Computed values

Holes in the valence band of BaSr5S6 in C2/m was studied in r2SCAN with spin–orbit coupling, where its 900 K Seebeck coefficient when doped to 1e+18 carriers per cubic centimeter equals 743 μV K⁻¹, its 900 K Seebeck coefficient when doped to 1e+19 carriers per cubic centimeter equals 545 μV K⁻¹, its 900 K Seebeck coefficient when doped to 1e+20 carriers per cubic centimeter equals 350 μV K⁻¹ and its 900 K Seebeck coefficient when doped to 1e+21 carriers per cubic centimeter equals 170 μV K⁻¹. N-type conduction in Ba2La2ZnW2O12 in R-3 was studied in HSE06 with spin–orbit coupling, where its 900 K Seebeck coefficient when doped to 1e+18 carriers per cubic centimeter equals -816 μV K⁻¹, its 900 K Seebeck coefficient when doped to 1e+19 carriers per cubic centimeter equals -617 μV K⁻¹, its 900 K Seebeck coefficient when doped to 1e+20 carriers per cubic centimeter equals -419 μV K⁻¹ and its 900 K Seebeck coefficient when doped to 1e+21 carriers per cubic centimeter equals -218 μV K⁻¹. Within r2SCAN with spin–orbit coupling, electrons in Cu2In2SeS3 in C2 (remark: The undoped crystal's own electrons and holes change the coefficient by 10 μV/K or more up to 10¹⁸ per cm³ at 600 K and up to 10¹⁹ at 900 K, and the second set's often at heavier doping and lower temperature too. Those values hang on the gap, and on giving electrons and holes the same relaxation time. r2SCAN usually makes a gap too narrow. HSE06 gives these bands a gap of 1.09 eV) is found to have a 900 K Seebeck coefficient when doped to 1e+18 carriers per cubic centimeter of -126 μV K⁻¹, a 900 K Seebeck coefficient when doped to 1e+19 carriers per cubic centimeter of -142 μV K⁻¹ and a 900 K Seebeck coefficient when doped to 1e+20 carriers per cubic centimeter of -71 μV K⁻¹. Electrons in Sb2OTe2 in C2/m was studied in r2SCAN with spin–orbit coupling (remark: The undoped crystal's own electrons and holes change the coefficient by 10 μV/K or more up to 10¹⁹ per cm³ at 300 K, up to 10²⁰ at 600 K and up to 10²⁰ at 900 K, and the second set's often at heavier doping and lower temperature too. Those values hang on the gap, and on giving electrons and holes the same relaxation time. r2SCAN usually makes a gap too narrow. HSE06 gives these bands a gap of 0.35 eV), where its 900 K Seebeck coefficient when doped to 1e+18 carriers per cubic centimeter equals -92 μV K⁻¹, its 900 K Seebeck coefficient when doped to 1e+19 carriers per cubic centimeter equals -101 μV K⁻¹, its 900 K Seebeck coefficient when doped to 1e+20 carriers per cubic centimeter equals -144 μV K⁻¹ and its 900 K Seebeck coefficient when doped to 1e+21 carriers per cubic centimeter equals -35 μV K⁻¹. Within r2SCAN with spin–orbit coupling, n-type conduction in GaGeSb in P-3m1 (remark: The undoped crystal's own electrons and holes change the coefficient by 10 μV/K or more up to 10²⁰ per cm³ at 300 K, up to 10²⁰ at 600 K and up to 10²⁰ at 900 K, and the second set's often at heavier doping and lower temperature too. Those values, of which some even have their sign reversed, hang on the overlap, and on giving electrons and holes the same relaxation time. r2SCAN can close a real gap. HSE06 gives these bands no gap) is found to have a 900 K Seebeck coefficient when doped to 1e+18 carriers per cubic centimeter of -1 μV K⁻¹, a 900 K Seebeck coefficient when doped to 1e+19 carriers per cubic centimeter of -4 μV K⁻¹, a 900 K Seebeck coefficient when doped to 1e+20 carriers per cubic centimeter of -29 μV K⁻¹ and a 900 K Seebeck coefficient when doped to 1e+21 carriers per cubic centimeter of -61 μV K⁻¹. Holes in the valence band of yttrium oxynitrate in Pcca was studied in r2SCAN with spin–orbit coupling, where its 900 K Seebeck coefficient when doped to 1e+18 carriers per cubic centimeter equals 834 μV K⁻¹, its 900 K Seebeck coefficient when doped to 1e+19 carriers per cubic centimeter equals 636 μV K⁻¹, its 900 K Seebeck coefficient when doped to 1e+20 carriers per cubic centimeter equals 437 μV K⁻¹ and its 900 K Seebeck coefficient when doped to 1e+21 carriers per cubic centimeter equals 236 μV K⁻¹. N-type conduction in B2 ScRh was studied in r2SCAN with spin–orbit coupling (remark: The undoped crystal's own electrons and holes change the coefficient by 10 μV/K or more up to 10²¹ per cm³ at 300 K, up to 10²¹ at 600 K and up to 10²¹ at 900 K, and the second set's often at heavier doping and lower temperature too. Those values hang on the overlap, and on giving electrons and holes the same relaxation time), where its 900 K Seebeck coefficient when doped to 1e+18 carriers per cubic centimeter equals -8 μV K⁻¹, its 900 K Seebeck coefficient when doped to 1e+19 carriers per cubic centimeter equals -8 μV K⁻¹, its 900 K Seebeck coefficient when doped to 1e+20 carriers per cubic centimeter equals -9 μV K⁻¹ and its 900 K Seebeck coefficient when doped to 1e+21 carriers per cubic centimeter equals -15 μV K⁻¹. Electrons in CuInZrSe3 in Cmcm was studied in HSE06 with spin–orbit coupling, where its 900 K Seebeck coefficient when doped to 1e+18 carriers per cubic centimeter equals -152 μV K⁻¹, its 900 K Seebeck coefficient when doped to 1e+19 carriers per cubic centimeter equals -475 μV K⁻¹, its 900 K Seebeck coefficient when doped to 1e+20 carriers per cubic centimeter equals -307 μV K⁻¹ and its 900 K Seebeck coefficient when doped to 1e+21 carriers per cubic centimeter equals -117 μV K⁻¹. Within r2SCAN with spin–orbit coupling, holes in the valence band of In4GeS3 in I4/mmm (remark: The undoped crystal's own electrons and holes change the coefficient by 10 μV/K or more up to 10²¹ per cm³ at 300 K, up to 10²¹ at 600 K and up to 10²¹ at 900 K, and the second set's often at heavier doping and lower temperature too. Those values, of which some even have their sign reversed, hang on the overlap, and on giving electrons and holes the same relaxation time. r2SCAN can close a real gap. HSE06 gives these bands no gap) is found to have a 900 K Seebeck coefficient when doped to 1e+18 carriers per cubic centimeter of -8 μV K⁻¹, a 900 K Seebeck coefficient when doped to 1e+19 carriers per cubic centimeter of -8 μV K⁻¹, a 900 K Seebeck coefficient when doped to 1e+20 carriers per cubic centimeter of -8 μV K⁻¹ and a 900 K Seebeck coefficient when doped to 1e+21 carriers per cubic centimeter of -10 μV K⁻¹. Within r2SCAN with spin–orbit coupling, holes in the valence band of HgP2 in Pna21 is found to have a 900 K Seebeck coefficient when doped to 1e+18 carriers per cubic centimeter of 729 μV K⁻¹, a 900 K Seebeck coefficient when doped to 1e+19 carriers per cubic centimeter of 533 μV K⁻¹, a 900 K Seebeck coefficient when doped to 1e+20 carriers per cubic centimeter of 339 μV K⁻¹ and a 900 K Seebeck coefficient when doped to 1e+21 carriers per cubic centimeter of 168 μV K⁻¹. Within r2SCAN with spin–orbit coupling, holes in the valence band of CaNbO4 in P-1 (remark: The holes are so heavy that they may hop rather than move in bands, which the calculation assumes) is found to have a 900 K Seebeck coefficient when doped to 1e+18 carriers per cubic centimeter of 800 μV K⁻¹, a 900 K Seebeck coefficient when doped to 1e+19 carriers per cubic centimeter of 602 μV K⁻¹, a 900 K Seebeck coefficient when doped to 1e+20 carriers per cubic centimeter of 403 μV K⁻¹ and a 900 K Seebeck coefficient when doped to 1e+21 carriers per cubic centimeter of 198 μV K⁻¹. Within HSE06 with spin–orbit coupling, holes in the valence band of Ag6SiO4(SeO4) in I41/amd is found to have a 900 K Seebeck coefficient when doped to 1e+18 carriers per cubic centimeter of 94 μV K⁻¹, a 900 K Seebeck coefficient when doped to 1e+19 carriers per cubic centimeter of 440 μV K⁻¹, a 900 K Seebeck coefficient when doped to 1e+20 carriers per cubic centimeter of 260 μV K⁻¹ and a 900 K Seebeck coefficient when doped to 1e+21 carriers per cubic centimeter of 81 μV K⁻¹. N-type conduction in Zr2Pd2AlSb in I-42d was studied in r2SCAN with spin–orbit coupling (remark: The undoped crystal's own electrons and holes change the coefficient by 10 μV/K or more up to 10¹⁸ per cm³ at 600 K and up to 10¹⁹ at 900 K, and the second set's often at heavier doping and lower temperature too. Those values hang on the gap, and on giving electrons and holes the same relaxation time. HSE06 gives these bands a gap of 0.79 eV), where its 900 K Seebeck coefficient when doped to 1e+18 carriers per cubic centimeter equals -261 μV K⁻¹, its 900 K Seebeck coefficient when doped to 1e+19 carriers per cubic centimeter equals -363 μV K⁻¹, its 900 K Seebeck coefficient when doped to 1e+20 carriers per cubic centimeter equals -305 μV K⁻¹ and its 900 K Seebeck coefficient when doped to 1e+21 carriers per cubic centimeter equals -131 μV K⁻¹. Holes in the valence band of HgSnSe in P3m1 was studied in r2SCAN with spin–orbit coupling (remark: The undoped crystal's own electrons and holes change the coefficient by 10 μV/K or more up to 10²⁰ per cm³ at 300 K, up to 10²¹ at 600 K and up to 10²¹ at 900 K, and the second set's often at heavier doping and lower temperature too. Those values, of which some even have their sign reversed, hang on the overlap, and on giving electrons and holes the same relaxation time. r2SCAN can close a real gap. HSE06 gives these bands no gap), where its 900 K Seebeck coefficient when doped to 1e+18 carriers per cubic centimeter equals -33 μV K⁻¹, its 900 K Seebeck coefficient when doped to 1e+19 carriers per cubic centimeter equals -32 μV K⁻¹, its 900 K Seebeck coefficient when doped to 1e+20 carriers per cubic centimeter equals -23 μV K⁻¹ and its 900 K Seebeck coefficient when doped to 1e+21 carriers per cubic centimeter equals 44 μV K⁻¹. Within r2SCAN with spin–orbit coupling, holes in GeB4O7 in Pmn21 is found to have a 900 K Seebeck coefficient when doped to 1e+18 carriers per cubic centimeter of 778 μV K⁻¹, a 900 K Seebeck coefficient when doped to 1e+19 carriers per cubic centimeter of 579 μV K⁻¹, a 900 K Seebeck coefficient when doped to 1e+20 carriers per cubic centimeter of 383 μV K⁻¹ and a 900 K Seebeck coefficient when doped to 1e+21 carriers per cubic centimeter of 202 μV K⁻¹. N-type conduction in monoclinic aluminum niobate was studied in r2SCAN with spin–orbit coupling, where its 900 K Seebeck coefficient when doped to 1e+18 carriers per cubic centimeter equals -765 μV K⁻¹, its 900 K Seebeck coefficient when doped to 1e+19 carriers per cubic centimeter equals -566 μV K⁻¹, its 900 K Seebeck coefficient when doped to 1e+20 carriers per cubic centimeter equals -369 μV K⁻¹ and its 900 K Seebeck coefficient when doped to 1e+21 carriers per cubic centimeter equals -181 μV K⁻¹.